Within r2SCAN+U, the (010) surface plane of orthorhombic LiNiPO4 (Cmcm, no. 63) is found to have an ionization energy of 7.82 eV. tetragonal CuCdAuSiTe4 (I-4, no. 82) (temperature: 300) was studied in r2SCAN+rVV10, where its lattice thermal conductivity in its best direction at 300 K by the Boltzmann equation in r2SCAN equals 0.70 W/(m K), its mean lattice thermal conductivity with one isotope of each element at 300 K by the Boltzmann equation in r2SCAN equals 0.69 W/(m K), its share of the heat-carrying phonons' scattering that is by four-phonon collisions at 300 K by the Boltzmann equation in r2SCAN equals 30.4 %, its free path beyond which half of the heat is carried at 300 K by the Boltzmann equation in r2SCAN equals 18.8 nm, its lattice thermal conductivity along a at 300 K by the Boltzmann equation in r2SCAN equals 0.70 W/(m K) and its lattice thermal conductivity along b at 300 K by the Boltzmann equation in r2SCAN equals 0.70 W/(m K). Within HSE06, orthorhombic K2MgTe2 (Ibam, no. 72) is found to have a computed least direct gap of 3.41 eV. monoclinic AuAlSnTe4 (C2, no. 5) was studied in derived from AMSET without the carriers' screening of phonons (r2SCAN's bands fitted to HSE06's, with spin-orbit coupling), and from the phonons' Boltzmann equation (r2SCAN+rVV10), where its peak figure of merit with holes at 600 K for the lattice scaled from 300 K equals 0.75.